Computed values

At the DD-PBE0 on HSE06 geometries level, substitutional iridium on the silicon site (Ir_Si) in 3C-SiC (F-43m) (3C polytype, charge 0, spin 1/2, about Cs symmetry, nucleus: C with 4 Si at 1.88 to 1.89 Å, 4.77 Å from the atom with the most spin, mean of 2 alike, the highest in isotropic coupling's size of 4 such) (remark: probably depends on the cell's size) shows an isotropic HFCC for ¹³C of 15.4 MHz, a b(¹³C) (where A∥ = a + 2b) of 0.77 MHz and a Voronoi atomic spin population ρ of 0.009 electrons. According to DD-PBE0 on HSE06 geometries, the magnesium-oxygen pair (Mg_C–O_C) in diamond (C) (charge +1, spin 3/2, about Cs symmetry, nucleus: C with 4 C at 1.53 to 1.55 Å, 2.33 Å from the atom with the most spin, mean of 2 alike) (remark: the ground state is unsure) has an isotropic HFCC for ¹³C of 13.5 MHz, a b(¹³C) (where A∥ = a + 2b) of 1.85 MHz and a Voronoi atomic spin population ρ of 0.043 electrons. At the PBEsol on HSE06 geometries level, the carbon-oxygen pair (C_N–O_N) in wurtzite AlN (charge -1, spin 1/2, about Cs symmetry, nucleus: C with 4 Al at 1.89 to 1.90 Å, part of the defect, 3.57 Å from the atom with the most spin) (remark: this charge is never the stable one; rough, as it's sensitive to the k-mesh) shows an isotropic HFCC for ¹³C of 10.1 MHz and a b(¹³C) (where A∥ = a + 2b) of 0.52 MHz.